Computed values

According to GGA-PBEsol, Co substituting for Al at the Σ3 (112)[1-10] symmetric tilt grain boundary in CsCl-type RuAl (1.15 solute atoms per nm²) (remark: the functionals differ on the solute's moment) has a magnetic moment of the Co solute of 0.83 Bohr magnetons.
At the LDA level, the Co-doped (101̄2)[12̄10] symmetric tilt grain boundary in hcp Ru (substituting for Ru, 5.84 solute atoms per nm²) (remark: the functionals differ on the solute's moment) shows a magnetic moment of the Co solute of 0.68 Bohr magnetons.
According to GGA-PBEsol, Co at the Σ27 (115)[1-10] symmetric tilt grain boundary in fcc Cu (substituting for Cu, 1.0 solute atoms per nm²) (remark: may depend on the cell's size; the solute's site lies off the boundary plane) has a magnetic moment of the Co solute of 1.36 Bohr magnetons.